{"compound": "Al1 Ir2 Y1 Zr1", "space_group": "I-4m2", "system": "uniaxial strain ∥ [001]: -2.4%", "method": "r2SCAN", "remark": "doubtful", "energy relative to the unstrained cell [meV/atom]": 5.044}
{"compound": "ordered Cd0.5Zn0.5Se", "space_group": "R3m", "system": "-2% biaxial strain parallel to (0001)", "method": "PBEsol", "energy relative to the unstrained cell [meV/atom]": 6.856, "mean in-plane stress, positive in tension [GPa]": -2.044}